Simulation summary

| Compound | Symmetry | Functional | Result |
|---|---|---|---|
| CsLiSeCl₆ | P312 | r²SCAN+rVV10 | electron mass (in the ab plane) 10 m_e; electron mass (along c) 6.2 m_e |
| Rb2CePd3F12 | R-3m | r2SCAN | electron mass (in the ab plane) 15 m_e |
| Zn₃PI₃ | Pm | r²SCAN+rVV10 | electron mass (at 4° from a) 0.26 m_e; electron mass (across that direction) 0.19 m_e |
| Li₂MnGeBr₆ | R3 | r²SCAN+U+rVV10 | electron mass (in the ab plane) 2.4 m_e; electron mass (along c) 1.7 m_e |